DFT results

1. monoclinic hafnium oxide, Fe incorporated on the Hf sublattice (Fe_Hf), charge +1, spin 5/2, about C1 symmetry, nucleus: O with 1 Fe at 2.21 Å and 2 Hf at 2.21 to 2.25 Å, 2.21 Å from the atom with the most spin: r2SCAN on HSE06 geometries ¹⁷O quadrupole coupling constant -12.9 MHz, site spin magnetisation (Voronoi-cell integration) 0.874 electrons
2. sapphire (alumina), O–O defect pair (O_i–O_i), charge +1, spin 1/2, about C1 symmetry, nucleus: O with 1 O at 1.33 Å and 1 Al at 1.77 Å, part of the defect and with the most spin: r2SCAN on HSE06 geometries ¹⁷O quadrupole coupling constant 14.2 MHz, site spin magnetisation (Voronoi-cell integration) 0.497 electrons
3. alpha-quartz silica, N incorporated on the O sublattice (N_O), charge 0, spin 1/2, about C1 symmetry, nucleus: O with 2 Si at 1.61 Å, 2.69 Å from the atom with the most spin, the higher in isotropic coupling's size of 2 such: r2SCAN on HSE06 geometries ¹⁷O quadrupole coupling constant -5.00 MHz, site spin magnetisation (Voronoi-cell integration) 0.039 electrons